Relaxed structures from a DFT study of V at the coincidence interface of Mo(110) with O-terminated α-quartz SiO2(0001)

They can include metastable forms and reference structures, such as a clean host or a free molecule. Learned potentials proposed many of the starting structures, and made any amorphous part.

A periodic cell (Mo100O72Si30V), relaxed in r2SCAN with the first 35 atoms held:
203
Lattice="-5.4572 7.7176 0 -11.8239 -5.1451 0 0.0711 -0.8247 23.7967" pbc="T T T"
Mo -11.497 -1.322 0.016
Mo -6.066 6.372 0.036
Mo -10.755 -3.882 0.142
Mo -14.227 -1.244 0.085
Mo -3.311 -1.147 0.101
Mo -9.755 1.146 0.109
Mo -10.728 4.047 0.104
Mo -8.928 -1.288 0.152
Mo -15.163 1.236 0.177
Mo -4.249 1.394 0.173
Mo -5.194 3.97 0.153
Si -12.531 -2.792 21.05
Si -7.523 -2.19 21.165
Si -2.848 -1.933 21.163
Si -14.877 1.474 21.179
Si -10.098 1.715 21.177
Si -5.642 1.717 21.191
O -11.284 -2.181 21.86
O -13.486 1.748 22.001
O -7.02 1.66 22.048
O -8.462 -3.113 22.134
O -4.182 -2.129 22.053
O -1.855 1.932 22.136
O -6.837 -1.115 22.19
O -10.925 0.724 22.181
O -9.459 2.805 22.216
O -1.784 -1.354 22.317
O -4.506 1.902 22.337
O -16.039 1.476 22.351
Mo -13.236 3.101 23.634
Mo -7.103 0.399 23.694
Mo -1.542 0.508 23.728
Mo -12.432 0.595 23.664
Mo -7.851 2.904 23.659
Mo -5.852 -2.061 23.792
Mo -11.585 2.619 2.145
Mo -11.58 -5.105 2.211
Mo -9.723 -2.566 2.229
Mo -13.321 0.014 2.233
Mo -10.666 0.045 2.244
Mo -5.202 0.037 2.21
Mo -14.248 2.586 2.202
Mo -8.793 2.592 2.158
Mo -6.119 2.616 2.207
Mo -3.338 2.594 2.228
Mo -9.714 5.157 2.216
Mo -7.017 5.182 2.213
Mo -12.468 -2.543 2.258
Mo -7.019 -2.511 2.252
Mo -7.889 -0.005 2.25
Mo -2.426 0.028 2.284
Mo -4.252 5.175 2.265
Mo -9.74 1.32 4.442
Mo -10.62 3.878 4.439
Mo -10.628 -3.839 4.477
Mo -14.268 -1.253 4.484
Mo -11.54 -1.279 4.486
Mo -6.078 -1.274 4.453
Mo -3.364 -1.256 4.467
Mo -8.832 -1.244 4.466
Mo -15.182 1.318 4.462
Mo -12.446 1.317 4.463
Mo -7.003 1.313 4.453
Mo -4.269 1.311 4.476
Mo -1.541 1.314 4.468
Mo -13.354 3.882 4.457
Mo -7.913 3.88 4.45
Mo -5.182 3.876 4.47
Mo -6.084 6.444 4.481
Mo -11.545 -5.103 6.691
Mo -9.727 -2.558 6.707
Mo -7 -2.551 6.673
Mo -12.452 -2.542 6.7
Mo -13.362 0.01 6.688
Mo -10.641 0.025 6.701
Mo -7.908 0.015 6.673
Mo -5.176 0.032 6.682
Mo -2.432 0.026 6.702
Mo -14.275 2.595 6.688
Mo -11.549 2.596 6.69
Mo -8.816 2.604 6.683
Mo -6.09 2.604 6.684
Mo -3.354 2.597 6.702
Mo -9.722 5.162 6.69
Mo -6.992 5.176 6.694
Mo -4.26 5.167 6.701
Mo -10.619 -3.812 8.935
Mo -14.285 -1.274 8.945
Mo -6.073 -1.289 8.906
Mo -3.363 -1.255 8.919
Mo -8.858 -1.234 8.914
Mo -15.19 1.315 8.912
Mo -12.453 1.308 8.885
Mo -9.717 1.311 8.924
Mo -7.01 1.332 8.899
Mo -4.216 1.281 8.903
Mo -10.624 3.873 8.943
Mo -5.173 3.901 8.944
Mo -6.067 6.473 8.902
Mo -11.566 -1.261 9.021
Mo -1.504 1.321 9.021
Mo -13.368 3.872 8.951
Mo -7.923 3.901 8.954
Mo -7.005 5.327 10.948
V -11.436 -5.08 11.014
Mo -7.88 -0.004 10.963
Mo -5.199 0.024 10.952
Mo -13.422 0.074 11.049
Mo -5.969 2.428 11.049
Mo -11.536 2.466 10.951
Mo -7.119 -2.403 11.098
Mo -14.265 2.578 11.123
Mo -4.296 5.181 11.123
Mo -9.588 -2.485 11.217
Mo -10.809 -0.022 11.213
Mo -2.224 0.083 11.159
Mo -3.533 2.553 11.22
Mo -8.814 2.762 11.248
Mo -9.784 4.973 11.267
O -10.232 -4.136 12.457
O -14.699 -0.95 12.509
O -4.132 -0.85 12.51
O -8.934 0.807 12.569
O -0.624 0.079 12.698
O -12.735 2.73 12.687
O -7.195 2.87 12.697
O -5.804 5.085 12.679
O -5.897 -2.805 12.797
O -2.951 1.361 12.818
O -10.17 -1.382 12.878
O -12.429 0.005 12.859
Si -11.203 -4.744 13.688
Si -13.572 -0.747 13.725
Si -9.308 -0.289 13.735
Si -3.669 0.187 13.688
Si -11.946 3.703 13.721
Si -6.458 3.97 13.653
O -13.053 -2.144 14.286
O -15.77 1.757 14.256
O -8.008 -0.921 14.463
O -10.752 2.938 14.511
O -5.287 3.23 14.479
O -4.9 0.664 14.614
O -2.606 -0.543 14.651
O -7.5 4.604 14.698
O -7.547 -3.471 14.82
O -10.203 0.392 14.884
O -14.18 -0.036 15.031
O -11.566 -3.973 15.061
Si -5.387 1.949 15.457
Si -12.521 -2.804 15.648
Si -7.795 -2.073 15.588
Si -15.223 1.052 15.6
Si -10.529 1.784 15.628
Si -8.052 5.842 15.558
O -4.073 -2.283 16.031
O -6.89 1.709 15.969
O -4.655 5.539 16.376
O -9.11 -2.202 16.486
O -6.555 -1.744 16.547
O -11.863 1.573 16.48
O -11.672 -1.801 16.587
O -1.919 1.818 16.567
O -9.336 2.175 16.64
O -14.426 1.98 16.665
O -4.489 2.26 16.74
O -7.151 6.169 16.848
Si -5.118 -1.982 17.216
Si -7.868 1.892 17.238
Si -10.334 -1.924 17.486
Si -13.054 1.834 17.521
Si -3.108 2.328 17.545
Si -5.689 6.06 17.508
O -4.707 -0.619 17.966
O -11.558 -5.384 18.052
O -14.731 -1.311 18.077
O -7.796 0.543 18.134
O -7.454 3.146 18.167
O -10.115 -0.567 18.343
O -12.792 3.203 18.346
O -10.547 4.499 18.259
O -10.42 -3.131 18.534
O -13.102 0.615 18.577
O -3.242 1.377 18.835
O -5.778 5.07 18.767
Si -10.955 -4.466 19.224
Si -8.79 -0.173 19.197
Si -11.528 3.671 19.247
Si -13.914 -0.59 19.272
Si -4.084 0.078 19.272
Si -6.687 3.894 19.374
O -8.214 -1.513 19.872
O -10.868 2.368 19.918
O -12.971 -1.69 19.953
O -3.006 -0.868 19.985
O -15.192 2.573 20.04
O -5.658 2.941 20.152
O -12.142 -4.15 20.265
O -5.29 0.412 20.3
O -14.861 0.033 20.432
O -8.993 0.83 20.424
O -6.403 -3.121 20.504
O -7.75 4.44 20.464

A periodic cell (Mo100O72Si30V), relaxed in r2SCAN with the first 35 atoms held:
203
Lattice="-5.4572 7.7176 0 -11.8239 -5.1451 0 0.0711 -0.8247 23.7967" pbc="T T T"
Mo -11.497 -1.322 0.016
Mo -6.066 6.372 0.036
Mo -10.755 -3.882 0.142
Mo -14.227 -1.244 0.085
Mo -3.311 -1.147 0.101
Mo -9.755 1.146 0.109
Mo -10.728 4.047 0.104
Mo -8.928 -1.288 0.152
Mo -15.163 1.236 0.177
Mo -4.249 1.394 0.173
Mo -5.194 3.97 0.153
Si -12.531 -2.792 21.05
Si -7.523 -2.19 21.165
Si -2.848 -1.933 21.163
Si -14.877 1.474 21.179
Si -10.098 1.715 21.177
Si -5.642 1.717 21.191
O -11.284 -2.181 21.86
O -13.486 1.748 22.001
O -7.02 1.66 22.048
O -8.462 -3.113 22.134
O -4.182 -2.129 22.053
O -1.855 1.932 22.136
O -6.837 -1.115 22.19
O -10.925 0.724 22.181
O -9.459 2.805 22.216
O -1.784 -1.354 22.317
O -4.506 1.902 22.337
O -16.039 1.476 22.351
Mo -13.236 3.101 23.634
Mo -7.103 0.399 23.694
Mo -1.542 0.508 23.728
Mo -12.432 0.595 23.664
Mo -7.851 2.904 23.659
Mo -5.852 -2.061 23.792
Mo -11.586 2.619 2.144
Mo -11.582 -5.105 2.211
Mo -9.724 -2.567 2.228
Mo -13.322 0.014 2.232
Mo -10.667 0.045 2.245
Mo -7.891 -0.006 2.25
Mo -5.203 0.037 2.21
Mo -14.248 2.586 2.201
Mo -8.795 2.592 2.157
Mo -6.121 2.616 2.205
Mo -3.339 2.594 2.227
Mo -9.716 5.157 2.216
Mo -7.019 5.182 2.211
Mo -12.469 -2.542 2.257
Mo -7.021 -2.511 2.252
Mo -2.428 0.029 2.282
Mo -4.253 5.175 2.264
Mo -9.745 1.32 4.443
Mo -10.624 3.877 4.438
Mo -7.917 3.88 4.448
Mo -10.63 -3.839 4.474
Mo -14.269 -1.253 4.483
Mo -11.544 -1.278 4.482
Mo -6.083 -1.275 4.452
Mo -3.369 -1.255 4.464
Mo -8.837 -1.244 4.467
Mo -15.183 1.317 4.461
Mo -12.448 1.317 4.465
Mo -7.008 1.313 4.452
Mo -4.274 1.311 4.472
Mo -1.545 1.316 4.469
Mo -13.355 3.881 4.457
Mo -5.184 3.875 4.467
Mo -6.087 6.445 4.476
Mo -11.546 -5.102 6.686
Mo -9.728 -2.552 6.702
Mo -7.002 -2.554 6.674
Mo -12.451 -2.546 6.697
Mo -13.362 0.011 6.689
Mo -10.649 0.026 6.703
Mo -7.913 0.017 6.671
Mo -5.181 0.034 6.68
Mo -2.439 0.026 6.696
Mo -14.279 2.597 6.691
Mo -11.556 2.593 6.697
Mo -8.825 2.603 6.684
Mo -6.094 2.603 6.679
Mo -3.355 2.603 6.701
Mo -9.731 5.161 6.686
Mo -6.999 5.174 6.685
Mo -4.265 5.168 6.694
Mo -10.62 -3.816 8.928
Mo -14.289 -1.278 8.944
Mo -6.082 -1.288 8.903
Mo -3.372 -1.265 8.912
Mo -8.865 -1.238 8.912
Mo -15.175 1.313 8.907
Mo -12.473 1.297 8.907
Mo -9.725 1.302 8.926
Mo -7.02 1.332 8.895
Mo -4.224 1.277 8.896
Mo -10.629 3.864 8.95
Mo -7.929 3.894 8.946
Mo -5.177 3.902 8.934
Mo -6.089 6.461 8.877
Mo -11.58 -1.262 9.031
Mo -1.523 1.321 9.003
Mo -13.371 3.871 8.956
Mo -5.208 0.031 10.944
Mo -7.014 5.32 10.943
Mo -11.485 -5.119 11.023
V -13.479 0.039 11.028
Mo -7.889 0.007 10.964
Mo -5.972 2.441 11.037
Mo -11.546 2.456 10.957
Mo -7.124 -2.389 11.098
Mo -14.241 2.595 11.139
Mo -4.271 5.21 11.107
Mo -9.568 -2.494 11.237
Mo -10.843 -0.028 11.191
Mo -2.268 0.078 11.171
Mo -3.519 2.54 11.196
Mo -8.798 2.759 11.257
Mo -9.761 4.974 11.255
O -14.683 -0.937 12.442
O -10.214 -4.11 12.52
O -4.126 -0.835 12.503
O -8.909 0.832 12.579
O -12.443 -0.005 12.698
O -12.734 2.686 12.71
O -7.185 2.86 12.702
O -5.794 5.07 12.662
O -5.905 -2.828 12.776
O -0.655 0.124 12.825
O -2.971 1.383 12.831
O -10.17 -1.356 12.865
Si -13.55 -0.721 13.645
Si -6.457 3.973 13.647
Si -9.31 -0.264 13.727
Si -3.686 0.203 13.694
Si -11.965 3.7 13.722
Si -11.196 -4.695 13.755
O -12.997 -2.089 14.251
O -15.796 1.78 14.3
O -8.021 -0.898 14.474
O -10.771 2.965 14.539
O -5.291 3.247 14.493
O -4.931 0.674 14.604
O -2.64 -0.524 14.675
O -7.513 4.622 14.666
O -7.582 -3.454 14.795
O -14.141 0.015 14.948
O -10.232 0.413 14.86
O -11.523 -3.899 15.12
Si -5.4 1.957 15.458
Si -12.514 -2.733 15.643
Si -7.809 -2.063 15.585
Si -15.199 1.046 15.597
Si -10.536 1.794 15.633
Si -8.049 5.847 15.554
O -6.903 1.719 15.968
O -4.057 -2.295 16.051
O -4.606 5.504 16.392
O -9.12 -2.179 16.493
O -6.552 -1.761 16.532
O -11.856 1.567 16.503
O -1.934 1.876 16.524
O -11.688 -1.737 16.61
O -9.339 2.171 16.642
O -14.41 1.969 16.668
O -4.504 2.255 16.747
O -7.111 6.161 16.818
Si -5.12 -1.989 17.216
Si -7.873 1.893 17.243
Si -10.345 -1.904 17.495
Si -13.049 1.83 17.537
Si -3.115 2.337 17.535
Si -5.659 6.043 17.499
O -11.541 -5.397 18.048
O -4.718 -0.621 17.965
O -14.742 -1.309 18.086
O -7.794 0.543 18.135
O -7.462 3.147 18.173
O -10.552 4.498 18.264
O -10.117 -0.558 18.363
O -12.797 3.203 18.358
O -10.434 -3.128 18.523
O -13.103 0.614 18.593
O -3.225 1.362 18.81
O -5.776 5.063 18.763
Si -10.955 -4.467 19.219
Si -8.785 -0.168 19.204
Si -13.92 -0.592 19.279
Si -4.081 0.076 19.263
Si -11.53 3.67 19.254
Si -6.687 3.893 19.375
O -8.208 -1.513 19.87
O -10.867 2.364 19.916
O -12.975 -1.691 19.956
O -3.007 -0.873 19.981
O -15.191 2.576 20.041
O -5.657 2.94 20.152
O -12.142 -4.149 20.26
O -5.282 0.418 20.295
O -14.868 0.031 20.437
O -8.985 0.833 20.431
O -6.401 -3.124 20.513
O -7.747 4.44 20.468

A periodic cell (Mo100O72Si30V, net moment 0.8 μB), relaxed in r2SCAN with the first 35 atoms held:
203
Lattice="-5.4572 7.7176 0 -11.8239 -5.1451 0 0.0711 -0.8247 23.7967" pbc="T T T"
Mo -11.497 -1.322 0.016
Mo -6.066 6.372 0.036
Mo -10.755 -3.882 0.142
Mo -14.227 -1.244 0.085
Mo -3.311 -1.147 0.101
Mo -9.755 1.146 0.109
Mo -10.728 4.047 0.104
Mo -8.928 -1.288 0.152
Mo -15.163 1.236 0.177
Mo -4.249 1.394 0.173
Mo -5.194 3.97 0.153
Si -12.531 -2.792 21.05
Si -7.523 -2.19 21.165
Si -2.848 -1.933 21.163
Si -14.877 1.474 21.179
Si -10.098 1.715 21.177
Si -5.642 1.717 21.191
O -11.284 -2.181 21.86
O -13.486 1.748 22.001
O -7.02 1.66 22.048
O -8.462 -3.113 22.134
O -4.182 -2.129 22.053
O -1.855 1.932 22.136
O -6.837 -1.115 22.19
O -10.925 0.724 22.181
O -9.459 2.805 22.216
O -1.784 -1.354 22.317
O -4.506 1.902 22.337
O -16.039 1.476 22.351
Mo -13.236 3.101 23.634
Mo -7.103 0.399 23.694
Mo -1.542 0.508 23.728
Mo -12.432 0.595 23.664
Mo -7.851 2.904 23.659
Mo -5.852 -2.061 23.792
Mo -11.585 2.619 2.144
Mo -11.58 -5.106 2.21
Mo -9.723 -2.567 2.227
Mo -13.321 0.013 2.231
Mo -10.665 0.044 2.244
Mo -7.889 -0.006 2.248
Mo -5.202 0.037 2.21
Mo -14.246 2.586 2.2
Mo -8.793 2.591 2.158
Mo -6.119 2.616 2.206
Mo -3.338 2.593 2.227
Mo -9.713 5.157 2.215
Mo -7.017 5.182 2.212
Mo -12.468 -2.543 2.257
Mo -7.018 -2.511 2.252
Mo -2.427 0.028 2.283
Mo -4.251 5.174 2.264
Mo -9.739 1.319 4.44
Mo -10.62 3.878 4.437
Mo -7.912 3.88 4.45
Mo -10.626 -3.84 4.472
Mo -14.266 -1.255 4.482
Mo -11.541 -1.279 4.481
Mo -6.078 -1.275 4.45
Mo -3.365 -1.256 4.466
Mo -8.831 -1.244 4.466
Mo -15.18 1.315 4.461
Mo -12.444 1.317 4.462
Mo -7.004 1.312 4.453
Mo -4.271 1.311 4.476
Mo -1.54 1.313 4.467
Mo -13.352 3.88 4.454
Mo -5.181 3.873 4.466
Mo -6.084 6.443 4.475
Mo -11.54 -5.104 6.684
Mo -9.721 -2.554 6.697
Mo -6.995 -2.552 6.673
Mo -12.444 -2.547 6.697
Mo -13.36 0.005 6.685
Mo -10.641 0.025 6.7
Mo -7.906 0.017 6.671
Mo -5.177 0.035 6.686
Mo -2.434 0.025 6.694
Mo -14.274 2.595 6.687
Mo -11.548 2.594 6.689
Mo -8.818 2.604 6.68
Mo -6.087 2.603 6.685
Mo -3.355 2.594 6.699
Mo -9.727 5.163 6.686
Mo -6.99 5.171 6.689
Mo -4.259 5.164 6.695
Mo -10.612 -3.818 8.928
Mo -14.275 -1.279 8.934
Mo -6.073 -1.283 8.907
Mo -3.365 -1.261 8.911
Mo -8.858 -1.239 8.91
Mo -15.177 1.312 8.899
Mo -12.454 1.306 8.883
Mo -9.718 1.307 8.921
Mo -7.017 1.338 8.896
Mo -4.209 1.286 8.917
Mo -13.365 3.871 8.95
Mo -10.617 3.868 8.948
Mo -7.923 3.9 8.943
Mo -6.079 6.457 8.871
Mo -11.563 -1.27 9.016
Mo -1.518 1.321 9.003
Mo -5.158 3.883 8.957
Mo -7.018 5.323 10.946
Mo -11.482 -5.125 11.026
Mo -13.434 0.049 11.042
Mo -7.885 -0.004 10.962
Mo -5.22 0.052 10.952
Mo -6.002 2.438 11.03
Mo -11.537 2.45 10.954
Mo -7.119 -2.399 11.097
Mo -2.25 0.073 11.146
Mo -14.226 2.585 11.143
Mo -4.292 5.194 11.118
Mo -9.561 -2.496 11.232
Mo -10.813 -0.024 11.202
V -3.506 2.566 11.236
Mo -8.785 2.756 11.263
Mo -9.761 4.971 11.25
O -10.19 -4.127 12.517
O -14.721 -1.025 12.467
O -4.125 -0.848 12.486
O -8.932 0.812 12.565
O -3.009 1.378 12.733
O -12.717 2.684 12.713
O -7.192 2.854 12.729
O -5.803 5.069 12.658
O -5.896 -2.828 12.777
O -0.641 0.137 12.835
O -10.166 -1.376 12.871
O -12.461 -0.061 12.853
Si -13.611 -0.814 13.706
Si -9.306 -0.282 13.73
Si -3.693 0.217 13.654
Si -11.946 3.695 13.724
Si -6.467 3.982 13.655
Si -11.17 -4.709 13.758
O -13.095 -2.202 14.305
O -15.774 1.755 14.292
O -8.009 -0.911 14.464
O -4.945 0.7 14.544
O -10.748 2.956 14.532
O -5.297 3.275 14.51
O -2.651 -0.482 14.662
O -7.514 4.663 14.664
O -7.557 -3.463 14.805
O -10.207 0.403 14.872
O -14.22 -0.087 15.005
O -11.482 -3.918 15.131
Si -5.384 1.964 15.445
Si -8.06 5.887 15.547
Si -7.8 -2.069 15.584
Si -15.225 1.015 15.611
Si -10.523 1.787 15.632
Si -12.502 -2.787 15.68
O -4.069 -2.266 16.035
O -6.875 1.719 15.985
O -4.655 5.514 16.397
O -9.113 -2.189 16.487
O -6.556 -1.749 16.541
O -11.852 1.565 16.49
O -11.674 -1.738 16.59
O -1.861 1.805 16.631
O -9.327 2.167 16.642
O -14.412 1.938 16.666
O -4.437 2.222 16.702
O -7.142 6.203 16.827
Si -5.121 -1.982 17.215
Si -7.862 1.892 17.246
Si -10.337 -1.903 17.486
Si -13.045 1.818 17.527
Si -5.692 6.065 17.51
Si -3.089 2.317 17.556
O -4.72 -0.619 17.972
O -11.542 -5.386 18.053
O -14.737 -1.315 18.079
O -7.783 0.544 18.142
O -7.46 3.15 18.174
O -12.794 3.194 18.347
O -10.552 4.496 18.254
O -10.109 -0.553 18.35
O -10.435 -3.119 18.523
O -13.091 0.605 18.589
O -5.803 5.083 18.774
O -3.257 1.379 18.851
Si -10.951 -4.46 19.223
Si -8.783 -0.168 19.203
Si -11.53 3.668 19.245
Si -13.918 -0.593 19.274
Si -4.092 0.073 19.277
Si -6.693 3.895 19.381
O -8.214 -1.513 19.874
O -10.866 2.367 19.916
O -12.977 -1.693 19.956
O -3.009 -0.876 19.98
O -15.188 2.581 20.044
O -5.658 2.94 20.149
O -12.14 -4.149 20.262
O -5.295 0.406 20.308
O -14.868 0.035 20.428
O -8.987 0.833 20.43
O -6.405 -3.122 20.502
O -7.753 4.433 20.477

A periodic cell (Mo100O72Si30V, net moment 0.8 μB), relaxed in r2SCAN with the first 35 atoms held:
203
Lattice="-5.4572 7.7176 0 -11.8239 -5.1451 0 0.0711 -0.8247 23.7967" pbc="T T T"
Mo -11.497 -1.322 0.016
Mo -6.066 6.372 0.036
Mo -10.755 -3.882 0.142
Mo -14.227 -1.244 0.085
Mo -3.311 -1.147 0.101
Mo -9.755 1.146 0.109
Mo -10.728 4.047 0.104
Mo -8.928 -1.288 0.152
Mo -15.163 1.236 0.177
Mo -4.249 1.394 0.173
Mo -5.194 3.97 0.153
Si -12.531 -2.792 21.05
Si -7.523 -2.19 21.165
Si -2.848 -1.933 21.163
Si -14.877 1.474 21.179
Si -10.098 1.715 21.177
Si -5.642 1.717 21.191
O -11.284 -2.181 21.86
O -13.486 1.748 22.001
O -7.02 1.66 22.048
O -8.462 -3.113 22.134
O -4.182 -2.129 22.053
O -1.855 1.932 22.136
O -6.837 -1.115 22.19
O -10.925 0.724 22.181
O -9.459 2.805 22.216
O -1.784 -1.354 22.317
O -4.506 1.902 22.337
O -16.039 1.476 22.351
Mo -13.236 3.101 23.634
Mo -7.103 0.399 23.694
Mo -1.542 0.508 23.728
Mo -12.432 0.595 23.664
Mo -7.851 2.904 23.659
Mo -5.852 -2.061 23.792
Mo -11.587 2.619 2.145
Mo -11.581 -5.105 2.21
Mo -9.724 -2.566 2.228
Mo -13.322 0.015 2.232
Mo -10.666 0.045 2.245
Mo -5.204 0.037 2.209
Mo -14.25 2.586 2.202
Mo -8.796 2.592 2.157
Mo -6.121 2.616 2.206
Mo -3.339 2.594 2.226
Mo -9.716 5.157 2.216
Mo -7.019 5.182 2.211
Mo -12.469 -2.542 2.257
Mo -7.021 -2.512 2.253
Mo -7.891 -0.005 2.251
Mo -2.428 0.029 2.282
Mo -4.253 5.174 2.264
Mo -9.743 1.319 4.444
Mo -10.625 3.877 4.44
Mo -7.917 3.879 4.448
Mo -10.631 -3.837 4.476
Mo -14.271 -1.253 4.481
Mo -11.544 -1.277 4.484
Mo -6.083 -1.274 4.454
Mo -3.369 -1.255 4.464
Mo -8.835 -1.244 4.469
Mo -15.184 1.319 4.462
Mo -12.449 1.317 4.462
Mo -7.008 1.313 4.45
Mo -4.274 1.31 4.474
Mo -1.544 1.315 4.466
Mo -13.356 3.883 4.456
Mo -5.185 3.875 4.465
Mo -6.088 6.444 4.476
Mo -11.547 -5.097 6.686
Mo -7.006 -2.552 6.678
Mo -12.458 -2.542 6.698
Mo -9.726 -2.549 6.704
Mo -13.366 0.012 6.686
Mo -10.646 0.026 6.699
Mo -7.912 0.013 6.679
Mo -5.183 0.031 6.68
Mo -2.439 0.025 6.697
Mo -14.279 2.598 6.688
Mo -11.556 2.598 6.694
Mo -8.82 2.601 6.683
Mo -6.097 2.602 6.682
Mo -3.36 2.598 6.694
Mo -9.729 5.16 6.685
Mo -6.998 5.174 6.686
Mo -4.265 5.167 6.695
Mo -10.629 -3.81 8.924
Mo -14.292 -1.273 8.943
Mo -6.075 -1.296 8.904
Mo -3.368 -1.263 8.912
Mo -8.874 -1.244 8.935
Mo -15.186 1.314 8.9
Mo -12.461 1.311 8.881
Mo -9.722 1.305 8.923
Mo -7.019 1.326 8.9
Mo -4.225 1.28 8.897
Mo -10.628 3.865 8.941
Mo -5.177 3.9 8.935
Mo -6.086 6.46 8.876
Mo -11.568 -1.262 9.023
Mo -1.522 1.327 9
Mo -13.386 3.888 8.973
Mo -7.933 3.896 8.952
Mo -5.203 0.032 10.948
Mo -7.007 5.328 10.946
Mo -11.474 -5.1 11.021
Mo -7.867 -0.026 10.97
Mo -13.424 0.08 11.05
Mo -5.973 2.436 11.045
Mo -11.53 2.461 10.96
Mo -7.087 -2.402 11.085
Mo -14.241 2.589 11.137
Mo -4.307 5.191 11.127
Mo -10.824 -0.02 11.193
Mo -2.261 0.073 11.157
Mo -3.539 2.548 11.209
Mo -8.814 2.76 11.244
V -9.601 -2.512 11.265
Mo -9.79 4.979 11.267
O -10.186 -4.064 12.485
O -14.709 -0.955 12.504
O -4.113 -0.84 12.495
O -8.921 0.815 12.557
O -12.725 2.733 12.691
O -7.197 2.879 12.695
O -5.809 5.097 12.689
O -5.89 -2.796 12.814
O -10.132 -1.379 12.795
O -0.61 0.144 12.835
O -2.958 1.369 12.815
O -12.433 -0.02 12.859
Si -11.139 -4.668 13.744
Si -13.582 -0.763 13.724
Si -9.308 -0.292 13.704
Si -3.674 0.197 13.687
Si -11.945 3.711 13.731
Si -6.466 3.979 13.655
O -13.06 -2.154 14.304
O -15.703 1.821 14.278
O -8.021 -0.925 14.454
O -10.756 2.936 14.519
O -5.295 3.24 14.483
O -4.92 0.669 14.591
O -2.627 -0.531 14.666
O -7.513 4.612 14.696
O -7.553 -3.469 14.826
O -10.224 0.38 14.846
O -14.19 -0.045 15.028
O -11.474 -3.896 15.124
Si -5.382 1.953 15.451
Si -7.805 -2.068 15.589
Si -15.21 1.058 15.607
Si -10.532 1.764 15.616
Si -8.062 5.847 15.561
Si -12.501 -2.771 15.677
O -4.082 -2.283 16.033
O -6.877 1.71 15.982
O -4.667 5.556 16.352
O -9.119 -2.182 16.491
O -6.562 -1.736 16.546
O -11.859 1.552 16.481
O -11.683 -1.738 16.612
O -1.881 1.816 16.599
O -9.332 2.142 16.625
O -14.417 1.958 16.694
O -4.455 2.252 16.715
O -7.159 6.172 16.85
Si -5.125 -1.975 17.216
Si -7.868 1.885 17.24
Si -10.34 -1.904 17.497
Si -13.038 1.821 17.533
Si -3.093 2.328 17.549
Si -5.692 6.06 17.5
O -4.711 -0.61 17.963
O -11.558 -5.391 18.058
O -14.728 -1.305 18.074
O -7.787 0.542 18.143
O -7.472 3.146 18.169
O -12.78 3.198 18.345
O -10.548 4.511 18.264
O -10.112 -0.556 18.363
O -10.432 -3.127 18.525
O -13.082 0.611 18.599
O -5.774 5.054 18.747
O -3.248 1.383 18.841
Si -10.955 -4.465 19.223
Si -8.782 -0.169 19.207
Si -11.522 3.673 19.25
Si -13.913 -0.59 19.275
Si -4.086 0.08 19.272
Si -6.69 3.891 19.368
O -8.208 -1.515 19.87
O -10.855 2.369 19.912
O -12.975 -1.695 19.954
O -3.008 -0.869 19.984
O -15.19 2.576 20.041
O -5.662 2.936 20.146
O -12.14 -4.151 20.266
O -5.291 0.41 20.303
O -14.864 0.034 20.431
O -8.985 0.828 20.437
O -6.404 -3.127 20.511
O -7.745 4.443 20.463
